{"compound": "Co2SiO4", "space_group": "Fd-3m", "system": "at 8 GPa", "method": "PBE", "electronic density of states near the Fermi level (within about 0.4 eV) [states/eV per atom]": 0.574, "DOS spin polarization near EF [%]": -96.72, "maximum spin magnetic moment on a single atom [μ_B]": 2.586, "observed": "Co2SiO4 (orthorhombic, Pnma) at ambient pressure: ordered moment = 3.3 μB (for Co, 4.2 K)"}
{"compound": "indite (FeIn2S4)", "system": "spins ferromagnetic", "method": "PBEsol", "electronic density of states near the Fermi level (within about 0.4 eV) [states/eV per atom]": 0.380, "DOS spin polarization near EF [%]": -91.34, "maximum spin magnetic moment on a single atom [μ_B]": 3.054}
{"compound": "Nb2TiWO8", "space_group": "Cm, #8", "system": "-0.75% uniaxial strain along [001]", "method": "PBEsol", "electronic density of states near the Fermi level (within about 0.4 eV) [states/eV per atom]": 0.308, "strain energy per atom [meV/atom]": 0.758, "axial stress under uniaxial loading (tensile positive) [GPa]": -1.839}
{"compound": "MoRu2IrO8", "space_group": "Pmmm, #47", "method": "PBEsol", "electronic density of states near the Fermi level (within about 0.4 eV) [states/eV per atom]": 0.631, "DOS spin polarization near EF [%]": 7.88, "maximum spin magnetic moment on a single atom [μ_B]": 0.476}
{"compound": "NbWO4", "space_group": "Pmn21, #31", "system": "+1.5% shear strain between [100] and [001]", "method": "r2SCAN", "electronic density of states near the Fermi level (within about 0.4 eV) [states/eV per atom]": 0.391, "strain energy per atom [meV/atom]": 0.975, "shear stress [GPa]": 1.826}
{"compound": "Hf3ZrSe3STe4", "space_group": "Cm, #8", "system": "-0.8% uniaxial strain along [010]", "method": "PBE+D3(BJ)", "electronic density of states near the Fermi level (within about 0.4 eV) [states/eV per atom]": 0.227, "strain energy per atom [meV/atom]": 0.410, "axial stress under uniaxial loading (tensile positive) [GPa]": -0.596}
{"compound": "Mn3PtN", "space_group": "P-4m2", "system": "-3.6% biaxial strain in the (001) plane", "method": "PBEsol", "electronic density of states near the Fermi level (within about 0.4 eV) [states/eV per atom]": 0.883, "maximum spin magnetic moment on a single atom [μ_B]": 2.427, "strain energy per atom [meV/atom]": 37.25, "average in-plane stress (σxx + σyy)/2 (tensile > 0) [GPa]": -15.74}
{"compound": "Mg14SnSb", "space_group": "Amm2, #38", "system": "+1.2% biaxial strain in the (001) plane", "method": "AM05", "electronic density of states near the Fermi level (within about 0.4 eV) [states/eV per atom]": 0.400}